{"compound": "Si₂CGe", "space_group": "#115", "system": "(100) slab, slab thickness = 15.6 Å", "method": "optB88-vdW", "near-Fermi-level density of states (DOS, window half-width ≈ 0.2 eV) [states/eV per atom]": 0.113}
{"compound": "InCuAg₂", "space_group": "#119", "system": "(100) slab, slab thickness = 4.0 Å", "method": "PBEsol", "remark": "doubtful", "near-Fermi-level density of states (DOS, window half-width ≈ 0.2 eV) [states/eV per atom]": 0.330}
{"compound": "TiHf₂C₃", "space_group": "#164", "method": "LDA", "near-Fermi-level density of states (DOS, window half-width ≈ 0.2 eV) [states/eV per atom]": 0.150}
{"compound": "Al2Cd", "space_group": "I4/mmm", "system": "(100) surface, 9.1 Å film", "method": "PBE", "near-Fermi-level density of states (DOS, window half-width ≈ 0.2 eV) [states/eV per atom]": 0.379}
{"compound": "Co₂Mn", "space_group": "#164", "system": "(0001) slab, slab thickness = 5.9 Å", "method": "r2SCAN", "remark": "doubtful", "near-Fermi-level density of states (DOS, window half-width ≈ 0.2 eV) [states/eV per atom]": 1.408}
{"compound": "NiPtGe₂", "space_group": "#31", "method": "r2SCAN", "near-Fermi-level density of states (DOS, window half-width ≈ 0.2 eV) [states/eV per atom]": 0.319}
{"compound": "Sn₂Al₂FeMn", "space_group": "#115", "system": "(001) slab, slab thickness = 6.0 Å", "method": "PBEsol", "near-Fermi-level density of states (DOS, window half-width ≈ 0.2 eV) [states/eV per atom]": 0.833, "degree of spin polarisation around E_F [%]": -34.16, "largest local magnetic moment (spin contribution) [μ_B]": 2.332}
{"compound": "Fe2Co5", "space_group": "C2/m", "system": "(100) surface, 7.9 Å film", "method": "LDA", "near-Fermi-level density of states (DOS, window half-width ≈ 0.2 eV) [states/eV per atom]": 1.325, "degree of spin polarisation around E_F [%]": -71.27, "largest local magnetic moment (spin contribution) [μ_B]": 2.951}
{"compound": "WGeSi", "space_group": "I4mm", "system": "(110) surface, 11.5 Å film", "method": "LDA", "near-Fermi-level density of states (DOS, window half-width ≈ 0.2 eV) [states/eV per atom]": 0.603}
{"compound": "rocksalt TiN", "system": "(110) slab, slab thickness = 6.0 Å", "method": "PBEsol", "near-Fermi-level density of states (DOS, window half-width ≈ 0.2 eV) [states/eV per atom]": 0.521}
{"compound": "NaCl-type BiY", "system": "(110) slab, slab thickness = 13.2 Å", "method": "PBEsol", "near-Fermi-level density of states (DOS, window half-width ≈ 0.2 eV) [states/eV per atom]": 0.271}
{"compound": "IrRuO₄", "space_group": "#113", "system": "(100) slab, slab thickness = 4.5 Å", "method": "PBEsol", "near-Fermi-level density of states (DOS, window half-width ≈ 0.2 eV) [states/eV per atom]": 0.903}
{"compound": "B2 AlNi", "space_group": "#221", "system": "(110) slab, slab thickness = 8.2 Å", "method": "PBE", "near-Fermi-level density of states (DOS, window half-width ≈ 0.2 eV) [states/eV per atom]": 0.527}
{"compound": "Pd₂CaGe₂", "space_group": "#139", "system": "(100) slab, slab thickness = 8.7 Å", "method": "optB88-vdW", "near-Fermi-level density of states (DOS, window half-width ≈ 0.2 eV) [states/eV per atom]": 0.572}
{"compound": "Nb2AsP", "space_group": "Imm2", "system": "(100) surface, 8.4 Å film", "method": "LDA", "near-Fermi-level density of states (DOS, window half-width ≈ 0.2 eV) [states/eV per atom]": 0.695}
{"compound": "VHfN₂", "space_group": "#187", "system": "(112̄0) slab, slab thickness = 7.3 Å", "method": "PBEsol", "near-Fermi-level density of states (DOS, window half-width ≈ 0.2 eV) [states/eV per atom]": 0.661}